1. MgZn5O6 (R3): rigid-ion Morse (force field) stiffness matrix element C44 42.48 GPa, polycrystalline Poisson's ratio ν (Hill average) 0.381, v_L (polycrystal) 6.068 km/s, polycrystalline transverse sound velocity 2.660 km/s, θ_D^el 393.9 K